DFT-PBEsol run on CrVO4-type aluminum phosphate finished: calculated minimum direct band gap = 5.183 eV
r²SCAN+rVV10 run on Sr2ZrSnO6 [Fm-3m] finished: calculated minimum direct band gap = 5.017 eV
DFT-PBEsol run on V6NiGe [No. 200] finished: total magnetic moment per atom = 0.21 Bohr magnetons per atom
DFT-r2SCAN run on HfNbRuNi [No. 99] finished: average electron speed at the Fermi level = 3.198 10⁵ m/s
rev-vdW-DF2 run on TiMo2TaS8 [No. 187] finished: volume = 18.5 Å3/atom
DFT-PBEsol run on LuFeNO [No. 123], magnetic configuration: parallel finished: volume = 11.4 Å3/atom
r²SCAN+D3(BJ) run on SiCl3 [No. 148], under biaxial strain of -2.4% in the (0001) plane, other dimensions fixed finished: calculated minimum direct band gap = 5.686 eV
PET-OMat-S (machine-learned potential) run on URhGa [No. 189] finished: heat of formation = -0.53 eV atom⁻¹